| compound | space group | system | theory | remark | result |
|---|---|---|---|---|---|
| monoclinic HfO$_2$ | P2$_1$/c | Rh$_{Hf}$ center, total magnetic moment 1 μB for q = 0 and 0 μB for q = -1 | r²SCAN | such energies were too low in their lab check | vertical emission energy if radiative (electron capture at charge 0) 2.45 eV; vertical photoionization energy (electron release from charge -1) 3.98 eV |
| beta-Si$_3$N$_4$ | - | Pd$_{Si}$ center, total magnetic moment 2 μB for q = 0 and 3 μB for q = -1 | DD-r²SCAN | the spin is unsure; such values missed their lab check | vertical emission energy if radiative (electron capture at charge 0) 4.43 eV; vertical photoionization energy (electron release from charge -1) 5.87 eV; vertical emission energy if radiative (hole capture at charge -1) 1.08 eV; vertical photoionization energy (hole release from charge 0) 2.52 eV |
| quartz (SiO$_2$) | P3$_2$21 | V$_{Si}$ center, overall spin moment 1 μB when the defect charge is -1, 0 μB when it is -2, metastable arrangement when it is -1 | DD-r²SCAN | one charge is never the lowest (negative U); such values missed their lab check | vertical emission energy if radiative (electron capture at charge -1) 3.22 eV; vertical photoionization energy (electron release from charge -2) 6.12 eV; vertical emission energy if radiative (hole capture at charge -2) 4.47 eV; vertical photoionization energy (hole release from charge -1) 7.36 eV |
| 4H-SiC | P6$_3$mc | N$_{i}$–H$_{i}$ complex, total magnetic moment 1 μB for q = +1 and 0 μB for q = 0 | HISS | such values missed their lab check | vertical emission energy if radiative (electron capture at charge +1) 2.30 eV; vertical photoionization energy (electron release from charge 0) 3.43 eV; vertical emission energy if radiative (hole capture at charge 0) 0.25 eV; vertical photoionization energy (hole release from charge +1) 1.38 eV |
| Si | - | Au$_{Si}$ center, total magnetic moment 2 μB for q = +1 and 1 μB for q = 0 | DD-r²SCAN | the spin is unsure; such values missed their lab check | vertical emission energy if radiative (electron capture at charge +1) 0.83 eV; vertical photoionization energy (electron release from charge 0) 1.01 eV; vertical emission energy if radiative (hole capture at charge 0) 0.14 eV; vertical photoionization energy (hole release from charge +1) 0.32 eV |